DFT results

Within optB88-vdW//r2SCAN+rVV10, the reaction Ru(EtCp)2 → C14H17Ru* + H* (by C-H scission; Ru(EtCp)2 = bis(ethylcyclopentadienyl)ruthenium) at a full inhibitor layer of butanethiol (bound by BuSH → C4H9S* + ½ H2; 6.1 per nm²), less one molecule per cell, on clean Cu(111) surface (1.48 nm² periodic slab model) (remark: not checked against measurements; an unconfirmed saddle) is found to have an apparent activation energy relative to the separated reactants of 1.60 eV, a surface reaction barrier starting from the adsorbed state of 2.63 eV and an E_TS(inhibited) − E_TS(uninhibited), each at its best site of 1.43 eV.

gaseous RhCl(cod) (cod: 1,5-cyclooctadiene) was studied in ωB97M-V//PBE0-D3(BJ), where its ground-state multiplicity equals 1.

The reaction O-H* + (O)2Zr(NMe2)2* → (O)3Zr(NMe2)* + HNMe2 (later ligand exchange; following O-H* + Zr(NMe2)4 → O-Zr(NMe2)3* + HNMe2 and then O-H* + O-Zr(NMe2)3* → (O)2Zr(NMe2)2* + HNMe2; the grafted Zr is bonded to two O of the surface) on amorphous SiO2 with 4.1 OH per nm² (1.45 nm² cell) was studied in rev-vdW-DF2//r2SCAN+rVV10 (remark: not checked against measurements; one patch of a glass that a learned potential made), where its reaction energy to infinitely separated products (best site among those sampled) equals 0.10 eV.

Within PBEsol at r2SCAN's lattice, Al on Si's site next to interstitial H in β-Si3N4 [P63/m] (charge 0, C1 symmetry, local vibrational mode: the 2nd highest of 5, a bend or wag of H across its bond to N) is found to have a harmonic vibrational wavenumber of 1345 cm-1.